AlIrMo4Nb2 in Pm | PBEsol | Debye temperature from elastic wave velocities: 405.0 K
ordered LiGeAs0.25P0.75 in R3m | PBEsol | Debye temperature from elastic wave velocities: 335.8 K
ordered PbSe0.2Te0.8 in C2/m | PBEsol | Debye temperature from elastic wave velocities: 188.1 K
In5P3S3 in Pmm2 | PBEsol | Debye temperature from elastic wave velocities: 213.8 K
SnLi2MgTe4 in I-4 | PBEsol | Debye temperature from elastic wave velocities: 150.6 K
TiWSi2 in P21/m | PBEsol | Debye temperature from elastic wave velocities: 483.3 K
γ-MgH2 in Pbcn, started as Pca21 | PET-OMAD-S (machine-learned potential) | Debye temperature from elastic wave velocities: 697.5 K
CdRb2F2Cl2 in I4/mmm | AM05 | Debye temperature from elastic wave velocities: 201.3 K
RhCs2F5 in P4/mmm | HSEsol | Debye temperature from elastic wave velocities: 219.7 K
Zn4SSeTe2 in P3m1 | PBEsol+D3(BJ) | Debye temperature from elastic wave velocities: 241.2 K
Ru3TiSc2Si3 in Amm2 | PBEsol | Debye temperature from elastic wave velocities: 531.1 K
NbPd2Al in P4/mmm | HISS | Debye temperature from elastic wave velocities: 382.7 K
PtTe5 in P2/m | PBEsol | Debye temperature from elastic wave velocities: 187.7 K
ordered InP0.6As0.4 in C2 | MACE-MPA-0 (machine-learned potential) | Debye temperature from elastic wave velocities: 252.8 K
AlRhPt2 in P4/mmm | HSE06 | Debye temperature from elastic wave velocities: 385.6 K
CdPbSSe in P3m1 | PBEsol | Debye temperature from elastic wave velocities: 175.7 K
CdLiCsSe2 in I-4m2 | PBEsol | Debye temperature from elastic wave velocities: 191.2 K
ZrCs2Br5I in I4mm | PBEsol | Debye temperature from elastic wave velocities: 115.0 K
Ti2TaBi in P4/mmm | PBEsol | Debye temperature from elastic wave velocities: 314.9 K
In5As3S2O in Pmm2 | PBEsol | Debye temperature from elastic wave velocities: 195.6 K
Sr2N2F in C2/c | PBEsol | Debye temperature from elastic wave velocities: 328.0 K
MgCdZnTeO6 in R3 | PBEsol | Debye temperature from elastic wave velocities: 472.4 K
AgK2LiO2 in I4/mmm | PBEsol | Debye temperature from elastic wave velocities: 314.5 K
Pt4WHf in Pmmm | r2SCAN | Debye temperature from elastic wave velocities: 306.0 K